At the r2SCAN meta-GGA level, CaHfN2 [Pmmn, no. 59] (remark: doubtful: two programs disagree under PBEsol) shows a shear modulus (Hill average) of 33.71 GPa, a Young's modulus (Hill average) of 93.13 GPa, a Poisson's ratio (Hill average) of 0.381, a longitudinal speed of sound in a polycrystal of 5.182 km/s, a transverse speed of sound in a polycrystal of 2.271 km/s and an elastic Debye temperature of 305.1 K.
At the PET-MAD-S 1.6 (machine-learned potential) level, Cd2Hg6S5Te3 [P3m1, no. 156] shows a shear modulus (Hill average) of 14.44 GPa, a Young's modulus (Hill average) of 39.25 GPa, an elastic constant C11 of 67.12 GPa, an elastic constant C12 of 38.49 GPa, an elastic constant C13 of 31.95 GPa and an elastic constant C33 of 79.38 GPa.
At the SevenNet-l3i5 (machine-learned potential) level, CdZn4SeTe4 [Cm] shows a shear modulus (Hill average) of 17.53 GPa, a Young's modulus (Hill average) of 46.29 GPa, an elastic constant C11 of 71.20 GPa, an elastic constant C12 of 31.37 GPa, an elastic constant C13 of 25.72 GPa and an elastic constant C33 of 77.88 GPa.
At the DFT (PBEsol) level, Sn3SeTe2 [P-3m1, no. 164] (cell parameters taken from Ge3SeTe2) shows a shear modulus (Hill average) of 30.43 GPa, a Young's modulus (Hill average) of 82.66 GPa, a Poisson's ratio (Hill average) of 0.358, a longitudinal speed of sound in a polycrystal of 4.231 km/s, a transverse speed of sound in a polycrystal of 1.988 km/s and an elastic Debye temperature of 228.4 K.
At the rVV10 level, C16H4F6P2Te2 [P-1] shows a shear modulus (Hill average) of 6.36 GPa, a Young's modulus (Hill average) of 16.61 GPa and a Poisson's ratio (Hill average) of 0.306.
At the PET-MAD-S 1.6+D3(BJ) (machine-learned potential) level, Zn6SSe2Te3 [Aem2, no. 39] shows a shear modulus (Hill average) of 27.14 GPa, a Young's modulus (Hill average) of 70.28 GPa, a highest zone-centre vibration of the computed cell of 290.1 cm⁻¹, an energy relative to the Pmm2 order of -0.880 meV/atom, a Poisson's ratio (Hill average) of 0.295 and a longitudinal speed of sound in a polycrystal of 4.136 km/s.
At the PET-MAD-S 1.6 (machine-learned potential) level, Ta2Au3 [I4/mmm, no. 139] shows a shear modulus (Hill average) of 57.58 GPa, a Young's modulus (Hill average) of 154.5 GPa, an elastic constant C11 of 241.5 GPa, an elastic constant C12 of 133.7 GPa, an elastic constant C13 of 126.2 GPa and an elastic constant C33 of 216.5 GPa.
According to PET-OMAD-S (machine-learned potential), Pt6GeSi2 [Cmmm, no. 65] has a shear modulus (Hill average) of 56.69 GPa, a Young's modulus (Hill average) of 155.9 GPa, a highest zone-centre vibration of the computed cell of 399.6 cm⁻¹, an energy relative to the Fmmm order of -4.575 meV/atom, a Poisson's ratio (Hill average) of 0.375 and a longitudinal speed of sound in a polycrystal of 4.307 km/s.
At the SevenNet-l3i5 (machine-learned potential) level, Sr2Ti2O5 [P4/mmm, no. 123] shows a shear modulus (Hill average) of 64.44 GPa, a Young's modulus (Hill average) of 163.1 GPa, an elastic constant C11 of 265.8 GPa, an elastic constant C12 of 126.2 GPa, an elastic constant C13 of 59.23 GPa and an elastic constant C33 of 126.9 GPa.
At the PET-MAD-S 1.6 (machine-learned potential) level, Ca2ScAgTe4 [P2/m] shows a shear modulus (Hill average) of 20.93 GPa, a Young's modulus (Hill average) of 54.83 GPa, a Poisson's ratio (Hill average) of 0.310, a longitudinal speed of sound in a polycrystal of 3.808 km/s, a transverse speed of sound in a polycrystal of 1.998 km/s and an elastic Debye temperature of 215.5 K.
At the PET-OMat-S (machine-learned potential) level, V2NbGa2 [P4/mbm, no. 127] shows a shear modulus (Hill average) of 40.24 GPa, a Young's modulus (Hill average) of 111.1 GPa, an elastic constant C11 of 194.2 GPa, an elastic constant C12 of 190.0 GPa, an elastic constant C13 of 103.0 GPa and an elastic constant C33 of 227.1 GPa.
At the MACE-MPA-0 (machine-learned potential) level, Hf2NbFe4Ge4 [Immm, no. 71] shows a shear modulus (Hill average) of 72.62 GPa, a Young's modulus (Hill average) of 191.0 GPa, a Poisson's ratio (Hill average) of 0.315, a longitudinal speed of sound in a polycrystal of 5.227 km/s, a transverse speed of sound in a polycrystal of 2.716 km/s and an elastic Debye temperature of 368.8 K.
At the MACE-MPA-0 (machine-learned potential) level, Mn3Co4Pt3 [P3m1] shows a shear modulus (Hill average) of 78.69 GPa, a Young's modulus (Hill average) of 202.9 GPa, an elastic constant C11 of 311.4 GPa, an elastic constant C12 of 121.5 GPa, an elastic constant C13 of 76.71 GPa and an elastic constant C33 of 278.3 GPa.
According to DFT (PBEsol), PuCo2 [Fd-3m, no. 227] (remark: doubtful: the cell is unstable against strain in DFT) has a shear modulus (Hill average) of 46.88 GPa, a Young's modulus (Hill average) of 125.6 GPa, an elastic constant C11 of 176.4 GPa, an elastic constant C12 of 107.2 GPa, an elastic constant C44 of 57.46 GPa and a Poisson's ratio (Hill average) of 0.339.
At the MACE-MPA-0 (machine-learned potential) level, Ta5Nb5Mn2 [Pmm2] (Pmm2 order with 52% unlike pairs) shows a shear modulus (Hill average) of 58.90 GPa, a Young's modulus (Hill average) of 160.3 GPa, an energy relative to the Pmmm order of 11.37 meV/atom, a Poisson's ratio (Hill average) of 0.361, a longitudinal speed of sound in a polycrystal of 4.741 km/s and a transverse speed of sound in a polycrystal of 2.213 km/s.
At the PET-OMAD-S (machine-learned potential) level, TaZn7 [Fm-3m, no. 225] shows a shear modulus (Hill average) of 39.99 GPa, a Young's modulus (Hill average) of 107.1 GPa, an elastic constant C11 of 141.0 GPa, an elastic constant C12 of 95.55 GPa, an elastic constant C44 of 58.36 GPa and a Poisson's ratio (Hill average) of 0.339.